At the HSE06 level, F on O's site next to interstitial H in cubic Y2O3 (space group Ia-3) (charge -1, spin 1/2, about C1 symmetry, nucleus: Y with 6 O at 2.25 to 2.37 Å, 3.74 Å from the atom with the most spin) (remark: hardly checked against measurements for such a metal; the orbital term is left out, and may be large; the isotropic part lacks core polarization) shows a ⁸⁹Y principal hyperfine coupling constant (smallest in magnitude) of -18.3 MHz, a ⁸⁹Y principal hyperfine coupling constant (intermediate in magnitude) of -19.3 MHz and a ⁸⁹Y HFC principal value (largest in magnitude) of -27.0 MHz.